## pristine W(110), reaction MoCp2H2 → C10H11Mo* + H* (by C-H scission; MoCp2H2 = bis(cyclopentadienyl)dihydridomolybdenum) at a full inhibitor layer of (dimethylamino)trimethylsilane (bound by SiMe3(NMe2) → SiC5H14N* + ½ H2; 2.0 per nm²), 1.48 nm² cell
r2SCAN+rVV10 results
remark: other bonds change too; the inhibitors move aside, over an unknown barrier
net Bader charge of the reacting C atom at the TS: -0.45 e
net Bader charge of the reacting H atom at the TS: -0.08 e

## pristine Ru(0001), reaction HfCp(NMe2)3 → C11H22HfN3* + H* (by C-H scission; HfCp(NMe2)3 = (cyclopentadienyl)tris(dimethylamido)hafnium) at a full inhibitor layer of methanesulfonic acid (bound by MeSO3H → CH3SO3* + ½ H2; 5.7 per nm²), less one molecule per cell,, 1.57 nm² cell
r2SCAN+rVV10 results
remark: the inhibitors move aside, over an unknown barrier
net Bader charge of the reacting C atom at the TS: 0.60 e
net Bader charge of the reacting H atom at the TS: -0.14 e

## pristine Mo(110), reaction MoCp2H2 → C10H11Mo* + H* (by C-H scission; MoCp2H2 = bis(cyclopentadienyl)dihydridomolybdenum) at a full inhibitor layer of (dimethylamino)trimethylsilane (bound by SiMe3(NMe2) → SiC5H14N* + ½ H2; 2.0 per nm²), 1.54 nm² cell
r2SCAN+rVV10 results
remark: the inhibitors move aside, over an unknown barrier
net Bader charge of the reacting C atom at the TS: -0.44 e
net Bader charge of the reacting H atom at the TS: -0.21 e

## pristine Cu(111), reaction Hf(NMe2)4 → C8H23HfN4* + H* (by C-H scission; Hf(NMe2)4 = tetrakis(dimethylamido)hafnium) at a full inhibitor layer of acetic acid (bound by AcOH → C2H3O2* + ½ H2; 6.7 per nm²), 1.48 nm² cell
r2SCAN+rVV10 results
remark: the inhibitors move aside, over an unknown barrier
net Bader charge of the reacting C atom at the TS: 0.52 e
net Bader charge of the reacting H atom at the TS: -0.15 e

## methylated amorphous SiO2 with 2.8 Si-CH3/nm² and 1.4 OH/nm² (model of SiOCH), reaction [C4H6O2]H* + RuO4 → [C4H6O2]ORuO2(OH)* at a full inhibitor layer of butanoic acid (bound by nPrCOOH + OH* → C4H7O2* + H2O; 0.7 per nm²), 1.45 nm² cell
r2SCAN+rVV10 results
remark: one patch of a glass that a learned potential made; the slab may have a lower form
net Bader charge of the reacting C atom at the TS: -0.09 e
net Bader charge of the reacting H atom at the TS: 0.44 e